Formula & Symmetry & Case & Theory & Remark & Result & measured \\
\hline
orthorhombic Mg$_7$ZnO$_8$ & Pmmm & - & revTPSS & - & calculated smallest direct gap 4.127 eV & - \\
hexagonal WMo$_2$Se$_2$Te$_4$ & P$\bar{6}$m2 & - & rev-vdW-DF2 & - & calculated band gap 0.56 eV & - \\
Hf3TiC2N2 & Pmm2 & on the lattice of Hf3ZrC2N2 & r²SCAN & - & density of states within about 0.2 eV of the Fermi level 0.228 states/eV per atom & - \\
orthorhombic Sc$_2$Ru$_3$Al & Cmmm & - & HSE06 & - & density of states within about 0.2 eV of the Fermi level 0.505 states/eV per atom; shear modulus (Hill average) 76.35 GPa; Young's modulus (Hill average) 199.4 GPa; Poisson's ratio (Hill average) 0.306; longitudinal speed of sound in a polycrystal 5.963 km/s; transverse speed of sound in a polycrystal 3.153 km/s & - \\
trigonal Mg$_2$Al$_2$Se$_5$ & P$\bar{3}$m1 & - & HSE12s & - & calculated smallest direct gap 2.263 eV & - \\
MgHgS2 & R3m & at 3 GPa & PBEsol & - & volume 22.9 Å³/atom & - \\
tetragonal Cs$_4$RbCuO$_2$Te & P4/mmm & - & HISS & - & calculated smallest direct gap 2.471 eV & - \\
tetragonal RuPt$_2$Al$_3$ & P4/mmm & - & r²SCAN & - & volume 13.9 Å³/atom & - \\
corundum-type Ga$_2$O$_3$ & - & - & evGW0@PBEsol & - & calculated smallest direct gap 5.043 eV & smallest direct gap 5.3 eV (α (corundum)) \\
Li2PtO3 & C2/m & +0.75% uniaxial strain along [100] & r²SCAN & without LO-TO splitting & top optical phonon 605 cm-1 & - \\
Sn2GeSi2 & R-3m & - & optB86b-vdW & doubtful: it includes the strain energy of another functional's geometry & energy of formation 0.16 eV/atom & - \\
tetragonal Lu$_2$RhNi & P4/mmm & - & PBEsol+DMFT & - & largest lasting moment of a d shell in the paramagnet 0.061 μB; largest instantaneous moment of a d shell 1.193 μB; mass enhancement of the quasiparticles 1.120 & - \\
CaZnOSe & P63mc & - & SevenNet-0+D3(BJ) (machine-learned potential) & without LO-TO splitting & top optical phonon 553 cm-1 & - \\
orthorhombic Sr$_2$Cu$_2$In & Immm & - & PBEsol & - & volume 24.6 Å³/atom & - \\
cubic InGeSb & P2$_1$3 & - & BEEF-vdW & - & density of states within about 0.4 eV of the Fermi level 0.570 states/eV per atom & - \\
Ti2NAs & P63/mmc & - & HSE06 & without LO-TO splitting & top optical phonon 551 cm-1 & - \\